First-principles data

rev-vdW-DF2 predicts that orthorhombic CuZnO2 [Pmma] has a mean atomic volume of 12.5 Å3/atom. optB88-vdW predicts that hexagonal TaWS2Se2 [P-6m2] (+3% (0001) biaxial strain, out-of-plane dimension fixed) has a near-Fermi-level density of states (DOS, window half-width ≈ 0.2 eV) of 0.481 states/eV per atom, an E_strained − E_unstrained of 26.26 meV/atom and an average in-plane stress (tensile positive) of 6.399 GPa. DFT-PBE gives cubic BeNi [Pm-3m] a mean atomic volume of 8.9 Å3/atom. PET-OMat-S (machine-learned potential) predicts that SiSn [P-6m2] has a c44 of 28.93 GPa, a Poisson's ratio (Hill) of 0.230, a Vickers hardness predicted by an empirical model of 5.230 GPa, a polycrystalline longitudinal sound velocity of 4.756 km/s, a transverse acoustic velocity vT in polycrystalline form of 2.817 km/s and an elastic-constant Debye temperature TD of 306.2 K.